Calculated properties

reaction Al(CH3CH(CH2)CH3)* → Al* + CH3CH(CH2)CH3* on Al/Cu-terminated θ-CuAl2(101)
functional: harmonic transition-state theory on optB88-vdW//rev-vdW-DF2
remark: the same calculation in rev-vdW-DF2 missed its lab check on barriers
log10 of the forward rate constant in s⁻¹ (200 °C): 4.3
log10 of the forward rate constant in s⁻¹ (300 °C): 5.7
log10 of the forward rate constant in s⁻¹ (400 °C): 6.7
log10 of the backward rate constant in s⁻¹ (300 °C, per site at unit coverages): 6.3

gaseous Ge(O)H2, name: dihydridooxogermanium
functional: binary-encounter-Bethe (BEB) theory on G0W0 levels//ωB97X-D3(BJ)
remark: not checked against measurements
electron-impact ionization rate coefficient (Maxwellian electrons, kT = 2 eV): 1.4e-16 m³/s
electron-impact ionization rate coefficient (Maxwellian electrons, kT = 3 eV): 1.2e-15 m³/s
electron-impact ionization rate coefficient (Maxwellian electrons, kT = 5 eV): 8.3e-15 m³/s
electron-impact ionization rate coefficient (Maxwellian electrons, kT = 10 eV): 4.3e-14 m³/s